Calculated properties

Formula & System & Method & Remark & Result \\
\hline
gaseous CF3C≡CH & name: 3,3,3-trifluoropropyne & ωB97X-D3(BJ) & - & Hirshfeld partial charge on the CH unit 0.07 e; q$_{min}$ (Hirshfeld, one C atom without attached H) -0.10 e; most positive charge from Hirshfeld population analysis among carbon atoms carrying no hydrogen 0.24 e; charge on each fluorine atom by Hirshfeld partitioning -0.07 e \\
gaseous CF3C≡CH⁻ & doublet, anion of: 3,3,3-trifluoropropyne & ωB97X-D3(BJ) & the ion is at best metastable & Hirshfeld partial charge on the CH unit -0.35 e; q$_{min}$ (Hirshfeld, one C atom without attached H) -0.37 e; most positive charge from Hirshfeld population analysis among carbon atoms carrying no hydrogen 0.14 e; charge on each fluorine atom by Hirshfeld partitioning -0.14 e; sum of Hirshfeld atomic spin populations over the CH group 0.54; lowest Hirshfeld spin population on one C atom that bears no H 0.09 \\
gaseous HC3N⁺ & doublet, cation of: cyanoacetylene & ωB97X-D3(BJ) & - & Hirshfeld partial charge on the CH unit 0.49 e; q$_{min}$ (Hirshfeld, one C atom without attached H) 0.17 e; most positive charge from Hirshfeld population analysis among carbon atoms carrying no hydrogen 0.24 e; Hirshfeld charge of the nitrogen atom 0.10 e; sum of Hirshfeld atomic spin populations over the CH group 0.41; lowest Hirshfeld spin population on one C atom that bears no H 0.01 \\
gaseous thd⁻ & singlet, anion of: the neutral radical of the 2,2,6,6-tetramethyl-3,5-heptanedionato ligand & ωB97X-D3(BJ) & - & Hirshfeld partial charge on the CH unit -0.18 e \\
gaseous HCNH & name: iminomethyl radical & ωB97X-D3(BJ) & - & Hirshfeld partial charge on the CH unit 0.06 e; Hirshfeld partial charge on the NH unit -0.06 e; sum of Hirshfeld atomic spin populations over the CH group 0.72; sum of Hirshfeld atomic spin populations over the NH group 0.28 \\
gaseous CF2=CH & name: 2,2-difluorovinyl radical & ωB97X-D3(BJ) & - & Hirshfeld partial charge on the CH unit -0.01 e; Hirshfeld charge on the C atom not bonded to H 0.12 e; charge on each fluorine atom by Hirshfeld partitioning -0.06 e; sum of Hirshfeld atomic spin populations over the CH group 0.89; Hirshfeld spin density on the carbon bearing no hydrogen atoms 0.06; spin population (Hirshfeld) of each fluorine atom 0.04 \\
gaseous C2HF⁺ & doublet, cation of: fluoroacetylene & ωB97X-D3(BJ) & - & Hirshfeld partial charge on the CH unit 0.44 e; Hirshfeld charge on the C atom not bonded to H 0.36 e; Hirshfeld charge of the fluorine atom 0.19 e; sum of Hirshfeld atomic spin populations over the CH group 0.54; Hirshfeld spin density on the carbon bearing no hydrogen atoms 0.35; net Hirshfeld spin population at the F site 0.11 \\
gaseous CF3CH2OCF2CHF2⁺ & doublet, cation of: 1,1,2,2-tetrafluoroethyl 2,2,2-trifluoroethyl ether & ωB97X-D3(BJ) & - & Hirshfeld partial charge on the CH unit 0.34 e; least positive Hirshfeld spin population of any fluorine atom 0.00; highest Hirshfeld-partitioned spin population at a single F center 0.10; lowest Hirshfeld spin population on one C atom that bears no H 0.00; highest Hirshfeld spin population on one C atom that bears no H 0.18; sum of Hirshfeld atomic spin populations over the CH$_2$ group 0.01 \\
gaseous HC3N & name: cyanoacetylene & ωB97X-D3(BJ) & - & Hirshfeld partial charge on the CH unit 0.10 e; q$_{min}$ (Hirshfeld, one C atom without attached H) -0.03 e; most positive charge from Hirshfeld population analysis among carbon atoms carrying no hydrogen 0.11 e; Hirshfeld charge of the nitrogen atom -0.19 e \\